crystal & symmetry & case & theory & result \\
\hline
Ag2 P1 S6 Sb1 & Cm & - & PET-MAD-S 1.6 (machine-learned potential) & Hill-averaged shear modulus G_H 7.79 GPa; isotropic Young's modulus in the Voigt–Reuss–Hill (VRH) scheme 20.11 GPa; maximum zone-centre vibrational frequency of the computational cell 591.1 cm-1; ν_VRH 0.290; polycrystalline longitudinal elastic wave velocity v_l 2.588 km s⁻¹; aggregate shear-wave velocity V_S 1.407 km s⁻¹ \\
As1 K4 P1 Zn1 & R3m & (11-20) surface, 8.5 Å film & PW91 & theoretical band gap 0.37 eV \\